Simulation summary

formula; symmetry; theory; E_f [eV per atom]
Zr3Te; I-4; r2SCAN; -0.58
KGdThTe6; Imm2; r2SCAN; -1.24
LiBaAlF6; P21/c; r2SCAN; -3.88
Hf2ZnN; Cmcm; r2SCAN; -1.09